Simulation summary

1. freestanding (111)-oriented HfO2 thin film 2 cation layers thick, cut from the ferroelectric orthorhombic Pca2_1 phase, polar axis along c, 4 H2O adsorbed on each surface per 45 Å² cell: one-shot HSE06 on r²SCAN+rVV10 orbitals and geometries (remark: not checked against measurements; some molecules are loosely bound and turn easily; sensitive to the arrangement of H) change in ionisation energy from the bare film (from the bulk band edge, mean of both faces) -1.47 eV
2. freestanding (111)-oriented ZrO2 thin film 6 cation layers thick, cut from the ferroelectric orthorhombic Pca2_1 phase, polar axis ∥ c, 1×2 cell (92 Å²), OH⁻ adsorption on the (+) face and H⁺ adsorption on the (−) face, 2 each per cell: one-shot HSE06 on r²SCAN+rVV10 orbitals and geometries (remark: not checked against measurements; sensitive to the arrangement of H) change in ionisation energy from the bare film (from the bulk band edge, mean of both faces) -0.86 eV
3. vacuum-separated Hf0.5Zr0.5O2 (-111) slab containing 5 cation layers and constructed from the monoclinic structure (space group P21/c), cations ordered in alternating Hf and Zr planes, 4 HF per surface, in-plane cell area 44 Å²: one-shot HSE06 on r²SCAN+rVV10 orbitals and geometries (remark: not checked against measurements; sensitive to the arrangement of H) change in ionisation energy from the bare film (from the bulk band edge, mean of both faces) -0.47 eV
4. free-standing slab model of the anatase (I41/amd) TiO2 (001) surface containing 6 cation layers, 2×2 supercell, 3 HCl adsorbed on each surface per 57 Å² cell: one-shot HSE06 on r²SCAN+rVV10 orbitals and geometries (remark: not checked against measurements; sensitive to the arrangement of H) change in ionisation energy from the bare film (from the bulk band edge, mean of both faces) 1.23 eV